Calculated properties

According to LDA, GaKSe2 in C2/c (+1.6% biaxial strain in the (001) plane) has a computed E_g^dir of 2.233 eV.
At the PBEsol0 level, GaLu3O6 in Cmc2_1 (at 12 GPa) shows a computed E_g^dir of 6.073 eV.
At the HSE level, Ca4Sr2TeSe5 in C2 shows a computed E_g^dir of 3.393 eV.
At the evGW@r2SCAN level, AlZnIrTi in F-43m shows a computed E_g^dir of 1.133 eV.
According to HSE, Sn2AgBr5 in C2/c has a computed E_g^dir of 3.303 eV.
According to HSE, BiMgO3 in R-3 (+2% biaxial strain in the (10-10) plane) has a computed E_g^dir of 2.135 eV, an energy difference ΔE with respect to the unstrained lattice of 8.410 meV per atom and a ⟨σ_∥⟩ (tension positive) of 4.973 GPa.
At the CAM-B3LYP+SOC level, ordered Al1.5Ga0.5SbBi in Fmm2 (-1% uniaxial strain along [010]) shows a computed E_g^dir of 2.409 eV, an energy difference ΔE with respect to the unstrained lattice of 0.845 meV per atom and a longitudinal stress in uniaxial tension (+) or compression (−) of -0.896 GPa.
At the optB88-vdW level, Zn2KBO3Cl2 in R32 shows a computed E_g^dir of 4.132 eV.
According to GGA-PBEsol, FeB2 in Pnma has a computed E_g^dir of 0.627 eV.
According to HSE, Ga2CaS3Se in P1 has a computed E_g^dir of 3.945 eV, a directionally averaged hole effective mass (harmonic mean) of 0.945 m_0, a shear modulus (VRH average) of 13.69 GPa, a polycrystalline Young's modulus (Hill) of 35.23 GPa, a Poisson's ratio (Hill) of 0.287 and a longitudinal acoustic velocity (polycrystalline average) of 3.683 km s⁻¹.
At the B3LYP+SOC level, LaSb2O4I in P4/mmm shows a computed E_g^dir of 1.497 eV.
According to HSE, CaLi2Na2P2 in R-3m has a computed E_g^dir of 2.124 eV.